DFT results

(001)-oriented rock-salt MgO/CaO superlattice, alternating 3 and 1 cation planes, zero stress | r2SCAN+rVV10 (remark: not checked against measurements) | energy relative to 0.75 rock-salt MgO + 0.25 rock-salt CaO 241.8 meV per formula unit